Formula & Case & Method & Remark & Result \\
\hline
amorphous Si3N4 with 4.3 NH2 and 4.3 NH per nm² & HfCl4 adsorbed on a full inhibitor layer of (3-aminopropyl)triethoxysilane (bound by APTES → SiC9H22NO3* + H*; 1.7 per nm²), 1.16 nm² cell & transition-state theory on ωB97M-V//r²SCAN+rVV10 & not checked against measurements; one patch of a glass that a learned potential made; the reference layer relaxed to a lower form; the slab has a lower form; with estimated vibrations & Arrhenius activation energy of molecular desorption (250 °C) 1.94 eV; log10 of the rate constant of molecular desorption in s⁻¹ (150 °C) -6.0; log10 of the rate constant of molecular desorption in s⁻¹ (250 °C) -1.5; log10 of the rate constant of molecular desorption in s⁻¹ (350 °C) 1.4 \\
non-crystalline HfO2 with 6.7 surface OH groups per square nanometer & trimethylindium adsorbed on a full inhibitor layer of (dimethylamino)trimethylsilane (bound by SiMe3(NMe2) + H* → SiC3H9* + C2H7N; 2.5 per nm²), less one molecule per cell,, supercell area of 1.19 nm² & transition-state theory on HSE06-D3(BJ)//r²SCAN+rVV10 & not checked against measurements; one patch of a glass that a learned potential made; with estimated vibrations & Arrhenius activation energy of molecular desorption (250 °C) 1.34 eV; log10 of the rate constant of molecular desorption in s⁻¹ (150 °C) 3.9; log10 of the rate constant of molecular desorption in s⁻¹ (250 °C) 7.0; log10 of the rate constant of molecular desorption in s⁻¹ (350 °C) 9.1 \\
W(110) (clean surface) & tricarbonyl(cycloheptatriene)molybdenum adsorbed on a full inhibitor layer of butanal (bound by butanal → C4H7O* + ½ H2; 4.0 per nm²), less one molecule per cell,, supercell area of 1.48 nm² & transition-state theory on r²SCAN+rVV10 & not checked against measurements; the adsorbed molecule has taken so much charge that it has all but reacted; the inhibitors move aside, over an unknown barrier; with estimated vibrations & Arrhenius activation energy of molecular desorption (250 °C) 3.44 eV; log10 of the prefactor of molecular desorption in s⁻¹ (250 °C) 21.6; log10 of the rate constant of molecular desorption in s⁻¹ (150 °C) -19.4; log10 of the rate constant of molecular desorption in s⁻¹ (250 °C) -11.5; log10 of the rate constant of molecular desorption in s⁻¹ (350 °C) -6.2 \\
1 ML H(fcc)/Ru(0001) & MoOCl4 adsorbed, supercell area of 1.01 nm² & transition-state theory on rev-vdW-DF2//r²SCAN+rVV10 & not checked against measurements; another reaction may be faster; crowded by its periodic images; the adsorbed molecule is an ion & Arrhenius activation energy of molecular desorption (250 °C) 0.68 eV; log10 of the rate constant of molecular desorption in s⁻¹ (150 °C) 8.2; log10 of the rate constant of molecular desorption in s⁻¹ (250 °C) 9.8; log10 of the rate constant of molecular desorption in s⁻¹ (350 °C) 10.8; log10 of the rate constant of molecular desorption in s⁻¹ (450 °C) 11.6 \\
bare amorphous Al2O3 substrate & bis(ethylcyclopentadienyl)ruthenium adsorbed on a full inhibitor layer of aniline (bound by aniline → C6H6N* + H*; 2.7 per nm²), less one molecule per cell,, supercell area of 1.11 nm² & transition-state theory on rev-vdW-DF2//r²SCAN+rVV10 & not checked against measurements; crowded by its periodic images; one patch of a glass that a learned potential made; with estimated vibrations & Arrhenius activation energy of molecular desorption (250 °C) 1.05 eV; log10 of the rate constant of molecular desorption in s⁻¹ (150 °C) 5.7; log10 of the rate constant of molecular desorption in s⁻¹ (250 °C) 8.1; log10 of the rate constant of molecular desorption in s⁻¹ (350 °C) 9.7 \\
hydroxylated hexagonal La2O3(0001) (10.0 OH/nm²) & MoCl5 adsorbed on a full inhibitor layer of aniline (bound by aniline + OH* → C6H6N* + H2O; 3.3 per nm²), less one molecule per cell,, supercell area of 1.20 nm² & transition-state theory on HSE06-D3(BJ)//r²SCAN+rVV10 & not checked against measurements; the adsorbed precursor is ionized, so this holds only at about one per cell; the slab has a lower form; the surface has many forms, and lower ones may exist; with estimated vibrations & Arrhenius activation energy of molecular desorption (400 °C) 1.70 eV; log10 of the rate constant of molecular desorption in s⁻¹ (250 °C) 0.2; log10 of the rate constant of molecular desorption in s⁻¹ (400 °C) 3.8; log10 of the rate constant of molecular desorption in s⁻¹ (550 °C) 6.1 \\
Cu(111) (clean surface) & bis(1-dimethylamino-2-propoxo)copper adsorbed, supercell area of 1.48 nm² & transition-state theory on optB88-vdW//r²SCAN+rVV10 & not checked against measurements; a lower, reacted state exists & Arrhenius activation energy of molecular desorption (250 °C) 2.41 eV; log10 of the rate constant of molecular desorption in s⁻¹ (150 °C) -10.3; log10 of the rate constant of molecular desorption in s⁻¹ (250 °C) -4.7; log10 of the rate constant of molecular desorption in s⁻¹ (350 °C) -1.0; log10 of the rate constant of molecular desorption in s⁻¹ (450 °C) 1.6 \\
methylated amorphous SiO2 (a model of SiOCH), with 2.8 Si-CH3 and 1.4 OH per nm² & tris(tert-butoxy)(hydroxy)silane adsorbed on a full inhibitor layer of (dimethylamino)trimethylsilane (bound by SiMe3(NMe2) + H* → SiC3H9* + C2H7N; 0.7 per nm²), 1.45 nm² cell & transition-state theory on r²SCAN+rVV10 & not checked against measurements; one patch of a glass that a learned potential made; the slab may have a lower form; with estimated vibrations & Arrhenius activation energy of molecular desorption (250 °C) 0.82 eV; log10 of the prefactor of molecular desorption in s⁻¹ (250 °C) 19.7; log10 of the rate constant of molecular desorption in s⁻¹ (150 °C) 9.8; log10 of the rate constant of molecular desorption in s⁻¹ (250 °C) 11.7; log10 of the rate constant of molecular desorption in s⁻¹ (350 °C) 13.0 \\
(0001)-oriented wurtzite ZnO with a hydroxyl-terminated surface carrying 5.6 bridged OH groups/nm² & tricarbonyl(trimethylenemethane)ruthenium adsorbed on a full inhibitor layer of (dimethylamino)trimethylsilane (bound by SiMe3(NMe2) + H* → SiC3H9* + C2H7N; 2.8 per nm²), less one molecule per cell,, supercell area of 1.44 nm² & transition-state theory on r²SCAN+rVV10 & not checked against measurements; the polar slab has an unscreened field; with estimated vibrations & Arrhenius activation energy of molecular desorption (250 °C) 0.74 eV; log10 of the prefactor of molecular desorption in s⁻¹ (250 °C) 17.6; log10 of the rate constant of molecular desorption in s⁻¹ (150 °C) 8.7; log10 of the rate constant of molecular desorption in s⁻¹ (250 °C) 10.4; log10 of the rate constant of molecular desorption in s⁻¹ (350 °C) 11.5 \\
bare TiN(100) surface & MoCl5 adsorbed on a full inhibitor layer of benzenethiol (bound by PhSH → C6H5S* + ½ H2; 2.8 per nm²), supercell area of 1.78 nm² & transition-state theory on optB88-vdW//r²SCAN+rVV10 & not checked against measurements; with estimated vibrations & Arrhenius activation energy of molecular desorption (400 °C) 2.69 eV; log10 of the rate constant of molecular desorption in s⁻¹ (250 °C) -6.7; log10 of the rate constant of molecular desorption in s⁻¹ (400 °C) -0.9; log10 of the rate constant of molecular desorption in s⁻¹ (550 °C) 2.8 \\
distorted bare cubic TaN(100) surface & tetrakis(ethylmethylamido)hafnium adsorbed, supercell area of 1.54 nm² & transition-state theory on r²SCAN+rVV10 & not checked against measurements; a structure isn't fully relaxed; the ideal slab's distortion is peculiar to this cell & Arrhenius activation energy of molecular desorption (250 °C) 3.75 eV; log10 of the prefactor of molecular desorption in s⁻¹ (250 °C) 24.1; log10 of the rate constant of molecular desorption in s⁻¹ (150 °C) -20.6; log10 of the rate constant of molecular desorption in s⁻¹ (250 °C) -12.0; log10 of the rate constant of molecular desorption in s⁻¹ (350 °C) -6.3; log10 of the rate constant of molecular desorption in s⁻¹ (450 °C) -2.1 \\
bare TiC(100) surface & tetrakis(dimethylamido)hafnium adsorbed on a full inhibitor layer of butanethiol (bound by BuSH → C4H9S* + H*; 2.5 per nm²), supercell area of 1.21 nm² & transition-state theory on r²SCAN+rVV10 & not checked against measurements; with estimated vibrations & Arrhenius activation energy of molecular desorption (250 °C) 0.80 eV; log10 of the prefactor of molecular desorption in s⁻¹ (250 °C) 19.1; log10 of the rate constant of molecular desorption in s⁻¹ (150 °C) 9.6; log10 of the rate constant of molecular desorption in s⁻¹ (250 °C) 11.4; log10 of the rate constant of molecular desorption in s⁻¹ (350 °C) 12.6 \\
bare Ir(111) & MoO2Cl2 adsorbed on a full inhibitor layer of (dimethylamino)trimethylsilane (bound by SiMe3(NMe2) → SiC5H14N* + ½ H2; 1.9 per nm²), 1.59 nm² cell & transition-state theory on optB88-vdW//r²SCAN+rVV10 & not checked against measurements; with estimated vibrations & Arrhenius activation energy of molecular desorption (400 °C) 0.72 eV; log10 of the rate constant of molecular desorption in s⁻¹ (250 °C) 10.9; log10 of the rate constant of molecular desorption in s⁻¹ (400 °C) 12.5 \\
Si-OH/Ge-H-terminated Si0.5Ge0.5(100), every dimer having OH on its Si and H on its Ge, on alternate sides of the row & HfCl4 adsorbed on a full inhibitor layer of (dimethylamino)trimethylsilane (bound by SiMe3(NMe2) + H* → SiC3H9* + C2H7N; 3.3 per nm²), less one molecule per cell,, supercell area of 1.22 nm² & transition-state theory on r²SCAN+rVV10 & not checked against measurements; one random arrangement of the alloy; with estimated vibrations & Arrhenius activation energy of molecular desorption (250 °C) 1.10 eV; log10 of the prefactor of molecular desorption in s⁻¹ (250 °C) 17.9; log10 of the rate constant of molecular desorption in s⁻¹ (150 °C) 4.8; log10 of the rate constant of molecular desorption in s⁻¹ (250 °C) 7.3; log10 of the rate constant of molecular desorption in s⁻¹ (350 °C) 9.0 \\
wurtzite CoO(0001) with 5.7 bridging OH per nm² (a model of cobalt's native oxide), carrying the product of Mo(CO)6 → Mo(CO)5* + CO & H2 adsorbed, supercell area of 1.40 nm² & transition-state theory on optB88-vdW//r²SCAN+rVV10 & not checked against measurements; this method nearly closes the oxide's gap & Arrhenius activation energy of molecular desorption (250 °C) 0.03 eV; log10 of the rate constant of molecular desorption in s⁻¹ (150 °C) 12.8; log10 of the rate constant of molecular desorption in s⁻¹ (250 °C) 12.9; log10 of the rate constant of molecular desorption in s⁻¹ (350 °C) 12.9; log10 of the rate constant of molecular desorption in s⁻¹ (450 °C) 12.9 \\
Mo(110) (clean surface) & Mo(CO)6 adsorbed on a full inhibitor layer of butyltrihydroxysilane (bound by Si(nBu)(OH)3 → SiC4H11O3* + ½ H2; 5.2 per nm²), less one molecule per cell,, supercell area of 1.54 nm² & transition-state theory on optB88-vdW//r²SCAN+rVV10 & not checked against measurements; the reference layer relaxed to a lower form; with estimated vibrations & Arrhenius activation energy of molecular desorption (250 °C) 0.54 eV; log10 of the rate constant of molecular desorption in s⁻¹ (150 °C) 10.0; log10 of the rate constant of molecular desorption in s⁻¹ (250 °C) 11.2; log10 of the rate constant of molecular desorption in s⁻¹ (350 °C) 12.1 \\